Simulation summary

Compound  Symmetry  Method  HfZrS4–TiZrS4 mixing energy (C2/c endmembers as reference) [meV/atom]
HfTiZr2S8  C2  MACE-MPA-0+D3(BJ) (machine-learned potential)  3.230